DFT results

r²SCAN+rVV10 with HSE06 band edges gives Fm-3m YN(100) on F-43m ZnSe(100) a valence offset (film less substrate) of -0.138 eV and a conduction offset (film less substrate) of -1.41 eV.
r²SCAN+rVV10 predicts that a KBr (100)/Si₃Ge (112) [diamond structure (110)] stack has a work of separation of 0.193 J/m², a shortest distance across of 3.46 Å and an interface dipole of -0.483 eV.
r²SCAN predicts that Hf4Pd (I4/mmm) has a formation energy of -0.27 eV/atom.
r²SCAN+rVV10 with HSE06 band edges predicts that a film of BeO (101̄0) on Pb₂OClF (001) has a valence offset (film less substrate) of -0.945 eV and a conduction offset (film less substrate) of 5.31 eV.